Simulation summary

Formula, Space group, Case, Theory, Remark, Surface energy per unit area [J m⁻²]
CaNi₄Sn₂, "I4/mcm, no. 140", "(101) face, thickness t = 5.4 Å", r2SCAN, -, 1.27
MgPdAu₆, "Fmmm, no. 69", "(110) face, thickness t = 9.3 Å", HSE06, doubtful: it includes the strain energy of another functional's geometry, 0.93
PtNi₂Cu₃, "R3̄m, no. 166", "(0001) face, thickness t = 6.3 Å", MACE-MPA-0 (machine-learned potential), -, 1.16
Sc₂GeTe₄, "P1̄, no. 2", "(001) face, thickness t = 19.2 Å", PBEsol, -, 0.92
SrGeV₂O₈, "C2/m, no. 12", "(100) face, thickness t = 12.6 Å", HSE06, -, 1.87
Nb₆MoCr, "I4/mmm, no. 139", "(100) face, thickness t = 9.0 Å", optPBE-vdW, doubtful: it includes the strain energy of another functional's geometry, 2.33
Mg₄IrRhGe₂, "P6̄m2, no. 187", "(112̄0) face, thickness t = 4.3 Å", r2SCAN, -, 1.22
Y₂CuAl₃, "P3m1, no. 156", "(112̄0) face, thickness t = 6.6 Å", HISS, doubtful: it includes the strain energy of another functional's geometry, 1.39
KTlS, "P2₁/m, no. 11", "(100) face, thickness t = 16.7 Å", LDA, doubtful: it includes the strain energy of another functional's geometry, 0.25
ZrAuGa, "P6₃mc, no. 186", "(112̄0) face, thickness t = 8.7 Å", PET-OMat-S (machine-learned potential), -, 1.57
Al₂NP, "R3m, no. 160", "(112̄0) face, thickness t = 3.5 Å", MACE-MPA-0 (machine-learned potential), -, 0.64
CdGaAsS, R3m, "(11-20) surface, 16.2 Å film", PET-MAD-S 1.6 (machine-learned potential), -, 0.54
Ti₂Rh, "Cmcm, no. 63", "(001) face, thickness t = 10.9 Å", PBEsol, -, 2.15
ZrTaC₂, "C2/m, no. 12", "(010) face, thickness t = 6.4 Å", r2SCAN, -, 3.43
Ni₃B (trinickel boride), "Cmcm, no. 63", "(100) face, thickness t = 4.1 Å", HSEsol, doubtful: it includes the strain energy of another functional's geometry, 2.90
Ru5Rh, C2/m, "(100) surface, 4.7 Å film", r2SCAN, -, 3.05
SrAl₂Te₄, "I422, no. 97", "(100) face, thickness t = 16.4 Å", r2SCAN, -, 0.19
Fe2Ni5, C2/c, "(001) surface, 12.7 Å film", r2SCAN, -, 2.60
Ti₃WCo₂, "P4/mmm, no. 123", "(101) face, thickness t = 11.5 Å", vdW-DF3-opt1, doubtful: it includes the strain energy of another functional's geometry, 2.89
BaSrCrO₄, "P2₁/m, no. 11", "(010) face, thickness t = 8.7 Å", HSE06, -, 0.51
Ba₂Si (dibarium silicide), "Pnma, no. 62", "(001) face, thickness t = 10.0 Å", r2SCAN, -, 0.44
CaMgGa₂, "Fm3̄m, no. 225", "(110) face, thickness t = 7.3 Å", LDA, doubtful: it includes the strain energy of another functional's geometry, 0.96
Zr4BTe4, C2/m, "(010) surface, 7.5 Å film", r2SCAN, doubtful: it includes the strain energy of another functional's geometry, 1.09
L10 NiFe, -, "(110) face, thickness t = 5.2 Å", EAM (force field), -, 1.70